First-principles data

According to optB86b-vdW, IrPtSn2 (P-3m1, trigonal) has a density of 12.97 g/cm³, an energy above competing phases of -10 meV/atom and a states at Fermi level of 0.40 per eV per atom. At the HSE06 level, LiMn11Ge11O33(CO3) (P1, triclinic) shows a density of 4.64 g/cm³ and an energy above competing phases of 28 meV/atom.